First-principles data

Al-site S at the [1-10] symmetric tilt Σ3 (112) grain boundary in CsCl-type RhAl, one Al atom replaced by solute per 0.87 nm² of GB, 1.3 Å from the boundary plane
functional: r2SCAN
remark: not checked against measurements
segregation energy from a substitutional site in bulk RhAl (negative if bound): -1.37 eV